Simulation summary

Sc2Se2Te (space group R3m, rhombohedral) / PBE+D3(BJ) / calculated smallest direct gap 0.985 eV
InAl5Sb6 (space group P31m, trigonal) / PBEsol+D3 / calculated smallest direct gap 0.936 eV